Simulation summary

Measurements on AlAs (F-43m) find a band gap of 2.17 eV (298 K). HSE06@PBE gives AlAs a calculated band gap of 2.1 eV.
GGA-PBEsol gives tetragonal SnPb4Se5 (100) (I4/mmm) (t_film = 8.6 Å) a calculated band gap of 0.7 eV.
In experiments on bulk TiO2 (brookite, Pbca), the band gap is 3.1 eV. GGA-PBE gives a (010) slab of brookite (TiO2) (t_film = 9.3 Å) a calculated band gap of 2.7 eV.
HSE06@PBE predicts that a slab cut parallel to the (11-20) plane of InN (ca. 7 Å thick, outermost indium exchanged for gallium) has a calculated band gap of 1.9 eV.
PBE0@PBE gives tetragonal BiPd4Li2AsO8 (P4mm) a calculated band gap of 2.5 eV.
HSE06@PBE gives Y3NbO7 (Cmcm) a calculated band gap of 4.8 eV.
HSE gives rhombohedral Al3BAs4 (11-20) (R3m) (t_film = 9.6 Å) a calculated band gap of 1.2 eV.
r²SCAN gives monoclinic AlGa2In2As5 (Cm) a calculated band gap of 0.8 eV.
LDA predicts that trigonal AlGaN2 (11-20) (P3m1) (t_film = 6.3 Å) has a calculated band gap of 2.2 eV.
LDA gives a (110) film of SnSe (about 11 Å thick, with Te for the outermost Se) a calculated band gap of 0.0 eV.
GGA-PBE gives GeSi3 (P2/m) a calculated band gap of 0.5 eV.
RPBE predicts that orthorhombic Pd2GeSi (Pmc21) has a calculated band gap of 0.0 eV.
optB88-vdW gives tetragonal ZrHfO4 (100) (I-4m2) (t_film = 8.0 Å) a calculated band gap of 4.0 eV.
GGA-PBE predicts that tetragonal InMg (110) (P4/mmm) (t_film = 6.9 Å) has a calculated band gap of 0.0 eV.
HSE06@PBE gives the (100) surface of GeSiO4 (P-421m) (6.5 Å film) a calculated band gap of 4.8 eV.
LDA gives orthorhombic Al4AsSb3 (Pmm2) a calculated band gap of 0.8 eV.